Calculated properties

Q: What does r2SCAN give for the (100) Ta3W2Mo surface (P2/m) (5.6-Å-thick slab)?
A: The surface formation energy is 3.40 J/m².

Task: estimate the r2SCAN result for a neutral ruthenium vacancy defect (VRu) in TaRu3 (P63/mmc) (24 atoms per supercell).
Answer: DOS within ~0.4 eV of EF 1.050 states/eV per atom

Task: estimate the LDA result for the (100) SnHgS2 surface (P-1) (11.2-Å-thick slab).
Answer: E_vac − EF 5.37 eV

Task: estimate the r2SCAN result for a neutral zirconium vacancy defect (VZr) (site 1 of 2) in Hf4Zr3N7 (C2/m) (relative to the pure elements, supercell of 42 atoms).
Answer: defect formation enthalpy ΔHf 2.18 eV

Task: estimate the r2SCAN result for niobium-site tungsten (WNb) in Cr3Si-type Nb3Rh (x_W = 8.33%).
Answer: lattice parameter a 5.133 Å, average distance from the dopant site to its 14 nearest neighbors 2.967 Å and change in average atomic volume -0.879 %

Task: estimate the PBEsol result for the (010) Y6CSe3S2 surface (C2/m) (5.8-Å-thick slab).
Answer: E_vac − EF 2.86 eV

Task: estimate the PBEsol result for SrCoTeO5 (C2/c).
Answer: magnetization M 0.38 μB per atom

Q: What does BEEF-vdW give for a neutral tantalum vacancy defect (VTa) (4-fold site) in Ta4IrC2 (Cmcm) (42 atoms per supercell)?
A: The DOS within ~0.4 eV of EF is 0.493 states/eV per atom.

Q: What does PBEsol give for nickel-site aluminum (AlNi) (11-fold site) in Ni2Sn (P63/mmc) (1 out of 24)?
A: The ΔE_sub is 0.97 eV.

Q: What does r2SCAN give for neutral gold on the gallium site (AuGa) in Au6Cu2Ga (C2/m) (36 atoms per supercell)?
A: The DOS within ~0.4 eV of EF is 0.274 states/eV per atom.

Q: What does HSE06+D3(BJ) give for ZrH2S2 (C2/m)?
A: The calculated energy band gap is 1.97 eV.

Task: estimate the r2SCAN result for a neutral phosphorus vacancy defect (VP) (site 3 of 7) in Ga5Al2P7 (R3m) (42 atoms per supercell) (remark: doubtful).
Answer: net spin magnetisation per cell 1 Bohr magnetons and largest single-site spin moment (m_max) 0.106 Bohr magnetons